DFT results

Calculations on MnFe2CoRh2 (P-3m1) with r2SCAN yield a crystal density of 9.13 g/cc, a formation energy with respect to competing phases of 28 meV atom⁻¹, a cohesion energy of 4.98 eV per atom and a density of states at the Fermi level of 0.12 per eV per atom.
Calculations on LaI2 (P-3m1) with r2SCAN+rVV10 yield a crystal density of 5.42 g/cc, a formation energy with respect to competing phases of 73 meV atom⁻¹, a cohesion energy of 3.93 eV per atom and a density of states at the Fermi level of 0.72 per eV per atom.
Calculations on Co1 F3 Ne1 (No. 127) with r2SCAN+U yield a crystal density of 3.99 g/cc and a formation energy with respect to competing phases of 35 meV atom⁻¹.
Calculations on ScIrTe (F-43m) with PBE yield a crystal density of 9.50 g/cc, a cohesion energy of 5.51 eV per atom and a density of states at the Fermi level of 0.02 per eV per atom.
With r2SCAN, we obtain for Nb4 Si1 Tc1 (No. 124) a crystal density of 8.11 g/cc, a cohesion energy of 6.33 eV per atom and a density of states at the Fermi level of 1.03 per eV per atom.
With r2SCAN, we obtain for Y2Co3 (Cmce) a crystal density of 6.52 g/cc, a cohesion energy of 4.60 eV per atom and a density of states at the Fermi level of 0.68 per eV per atom.
With r2SCAN, we obtain for Os1 S6 Ta3 (No. 182) a crystal density of 9.00 g/cc, a cohesion energy of 6.02 eV per atom and a density of states at the Fermi level of 0.351 per eV per atom.
Experimentally, ZrSiTe (P4/nmm) has a density of 6.309 g/cm³ (tetragonal, X-ray density from lattice parameters). Calculations on ZrSiTe (P4/nmm) with HSE06+D3 yield a crystal density of 6.94 g/cc.
Calculations on Be1 Fe4 Si4 (No. 107) with r2SCAN yield a crystal density of 6.41 g/cc, a formation energy with respect to competing phases of 17 meV atom⁻¹, a cohesion energy of 4.83 eV per atom and a density of states at the Fermi level of 0.14 per eV per atom.
With r2SCAN+rVV10, we obtain for I1 N1 Th1 (No. 166) a crystal density of 7.85 g/cc, a formation energy with respect to competing phases of 99 meV atom⁻¹ and a cohesion energy of 6.19 eV per atom.
Calculations on Cu1 Gd2 K1 Se4 (No. 63) with r2SCAN+rVV10 yield a crystal density of 5.92 g/cc, a formation energy with respect to competing phases of -18 meV atom⁻¹ and a cohesion energy of 4.80 eV per atom.
Calculations on Cs1 I3 Sc1 (No. 194) with r2SCAN yield a crystal density of 4.50 g/cc, a formation energy with respect to competing phases of 0 meV atom⁻¹, a cohesion energy of 3.23 eV per atom and a density of states at the Fermi level of 0.42 per eV per atom.
Calculations on Cd1 Pt2 Sc1 (No. 225) with r2SCAN yield a crystal density of 13.13 g/cc, a cohesion energy of 5.02 eV per atom and a density of states at the Fermi level of 0.44 per eV per atom.
With r2SCAN+rVV10, we obtain for Pr2CuSb4 (P-4m2) a crystal density of 7.34 g/cc, a formation energy with respect to competing phases of -3 meV atom⁻¹ and a density of states at the Fermi level of 0.30 per eV per atom.
As measured, Br3 Mo1 (P63/mcm) has a density of 4.89 g/cm³ (hexagonal, 298 K). Calculations on Br3 Mo1 (No. 193) with r2SCAN+rVV10 yield a crystal density of 4.85 g/cc and a cohesion energy of 3.38 eV per atom.
Calculations on Bi1 Cs1 In1 Sb1 (No. 12) with r2SCAN+rVV10 yield a crystal density of 5.87 g/cc, a formation energy with respect to competing phases of 16 meV atom⁻¹ and a cohesion energy of 2.60 eV per atom.
With r2SCAN, we obtain for NpCm₂O₅ (No. 166) a crystal density of 11.73 g/cc, a formation energy with respect to competing phases of 9 meV atom⁻¹ and a cohesion energy of 6.83 eV per atom.
With r2SCAN, we obtain for Sr2MnCrO6 (P-1) a crystal density of 5.41 g/cc, a formation energy with respect to competing phases of 35 meV atom⁻¹ and a cohesion energy of 5.37 eV per atom.
With r2SCAN, we obtain for Ge1 Yb1 Zn1 (No. 194) a crystal density of 8.53 g/cc, a formation energy with respect to competing phases of -55 meV atom⁻¹, a cohesion energy of 3.11 eV per atom and a density of states at the Fermi level of 0.42 per eV per atom.
Calculations on Al1 Be2 Pt5 Sc2 (No. 127) with r2SCAN yield a crystal density of 12.75 g/cc, a formation energy with respect to competing phases of -14 meV atom⁻¹, a cohesion energy of 5.89 eV per atom and a density of states at the Fermi level of 0.39 per eV per atom.
Calculations on K2 Pt1 Te2 (No. 71) with r2SCAN yield a crystal density of 5.37 g/cc, a formation energy with respect to competing phases of -45 meV atom⁻¹ and a cohesion energy of 3.35 eV per atom.
Experimentally, Hg2 P2 Se6 (monoclinic, C2/c) has a density of 6.15 g/cm³ (calculated from X-ray cell). With r2SCAN+rVV10, we obtain for Hg2 P2 Se6 (No. 148) a crystal density of 6.11 g/cc, a formation energy with respect to competing phases of 8 meV atom⁻¹ and a cohesion energy of 2.65 eV per atom.
Experiment gives GdSI (hexagonal, P-6) a density of 4.98 g/cm³ (X-ray density). Calculations on GdSI (Pmmn) with PBE yield a crystal density of 4.39 g/cc, a formation energy with respect to competing phases of -24 meV atom⁻¹ and a cohesion energy of 4.53 eV per atom.
With r2SCAN+rVV10, we obtain for Mg2HgSb2 (P3m1) a crystal density of 6.30 g/cc, a formation energy with respect to competing phases of 68 meV atom⁻¹, a cohesion energy of 2.25 eV per atom and a density of states at the Fermi level of 0.17 per eV per atom.